| compound | symmetry | system | functional | remark | highest-frequency Γ mode without LO–TO splitting [cm-1] |
|---|---|---|---|---|---|
| YHBrI | P63mc | -1% uniaxial strain along [0001] | PET-OMAD-S+D3(BJ) (machine-learned potential) | without LO-TO splitting | 1056 |
| PbMg$_4$SeTe$_4$ | No. 139 | at 4 GPa | DFT-r2SCAN | without LO-TO splitting | 242 |
| ordered InAs$_{0.25}$Sb$_{0.75}$ | No. 25 | +2% biaxial strain in the (001) plane | PET-OMat-S (machine-learned potential) | without LO-TO splitting | 185 |
| Sc2SiGe | Amm2 | +1.12% shear strain between [010] and [001] | DFT-PBEsol | without LO-TO splitting | 341 |
| CdBiSbF$_8$ | No. 8 | - | PET-MAD-S 1.6+D3(BJ) (machine-learned potential) | without LO-TO splitting | 547 |
| SrAgIn | Imm2 | - | PET-OMAD-S (machine-learned potential) | without LO-TO splitting | 140 |
| LiNbO3-type ZnGeO$_3$ | - | - | DFT-PBEsol | without LO-TO splitting | 714 |
| ordered Pt$_3$Si$_{0.5}$Ge$_{1.5}$ | No. 12 | +1.6% uniaxial strain along [100], other dimensions held | PET-OMAD-S (machine-learned potential) | without LO-TO splitting | 279 |